First-principles data

rev-vdW-DF2 run on CH3C(O)2CHC(CH3)O(ads) on Ru(10-11) finished: shortest C–Ru bond length between adsorbate and surface = 2.15 Å, shortest O–Ru bond length between adsorbate and surface = 2.00 Å, maximum C–C bond distance in the adsorbate = 1.54 Å, longest C-O bond length in the adsorbate = 1.45 Å
rev-vdW-DF2 run on CO2 adsorbed on bare RuAl(110), coverage 1.00 per nm², intact finished: shortest bond from adsorbate C to surface Ru = 2.04 Å